First-principles data

the N_O defect in a-Ga-Zn-O (Ga/Zn = 1/2) was studied in DFT-r2SCAN (remark: a learned potential made the glass; not checked against measurements, and a related check on crystals missed), where its standard deviation over sites of the transition level (+1/-1) equals 0.25 eV and its standard deviation over sites of the transition level above valence band (+1/-1) equals 0.28 eV.
interstitial oxygen in amorphous indium gallium oxide (In:Ga = 2:1) was studied in HSE06 (relaxed in HSE06) (remark: a learned potential made the glass; not checked against measurements, and a related check on crystals missed), where its standard deviation over sites of the transition level (-1/-2) equals 0.18 eV.
Within HSE06 (relaxed in HSE06), oxygen vacancy in 3:2:1 amorphous In-Ga-Zn oxide (In:Ga:Zn cation ratio) (remark: a learned potential made the glass; not checked against measurements; the RPA puts such levels lower in energy; some of its traps are shallow in r2SCAN, and may ionise in a larger cell; at some sites another trap is over 1 eV lower) is found to have a standard deviation over sites of the transition level (+2/0, after any downhill hop at each charge) of 0.25 eV.
Within HSE06 (relaxed in HSE06), interstitial O in amorphous In-Ga-Zn oxide (In:Ga:Zn = 1:3:6) (remark: a learned potential made the glass; not checked against measurements, and a related check on crystals missed) is found to have a standard deviation over sites of the transition level (0/-2) of 0.14 eV, a standard deviation over sites of the transition level (0/-1) of 0.29 eV and a standard deviation over sites of the transition level above valence band (0/-1) of 0.30 eV.
interstitial H in amorphous In-Sn-Zn oxide (In:Sn:Zn = 1:1:1) was studied in HSE06 (relaxed in HSE06) (remark: a learned potential made the glass; not checked against measurements; the RPA puts such levels lower in energy; some of its traps are shallow in r2SCAN, and may ionise in a larger cell), where its standard deviation over sites of the transition level (+1/-1) equals 0.25 eV and its standard deviation over sites of the transition level (+1/-1, after any downhill hop at each charge) equals 0.27 eV.
Within HSE06 (relaxed in HSE06), the Cl_O defect in a-Ga-Zn-O (Ga/Zn = 1/1) (remark: a learned potential made the glass; not checked against measurements; some of its traps are shallow in r2SCAN, and may ionise in a larger cell) is found to have a standard deviation over sites of the transition level (+1/-1) of 0.22 eV.